| formula | case | method | remark | result |
|---|---|---|---|---|
| amorphous InGaZnO4 (cooled at 3 K/ps) | In atom (bonded to 6 O; 2.78 Å from the defect) at interstitial H (charge +1; as a hydroxyl; nearest metals Zn at 2.3 Å, Ga at 2.4 Å, In at 2.5 Å, In at 2.8 Å and Zn at 3.0 Å) | HSE06 on r2SCAN geometries | such values missed their lab check, which had only other elements; a learned potential made the glass; includes a lasting rearrangement of the glass | quadrupole coupling C_Q of ¹¹⁵In 173 MHz |
| the reaction BHOC(CF3)(CHC(CF3)(O))* → BOC(CF3)(CHC(CF3)(O))* + H* on Cu(111) | - | r2SCAN+rVV10//rev-vdW-DF2 | not checked against measurements | reaction energy (each species adsorbed separately) 0.33 eV |
| gas-phase reaction GeHBr3 → GeBr3 + H | - | ωB97M(2)//PBE0-D3(BJ) | - | bond dissociation enthalpy at 298 K 319.3 kJ/mol |
| clean NiAl(110) slab | Cl atom (bonded to B) of intact adsorbed BCl3, θ = 1.08 nm⁻² | r2SCAN+rVV10 | - | bond length Cl-B 1.82 Å; height above the adsorbate-free surface's top heavy atom 3.0 Å |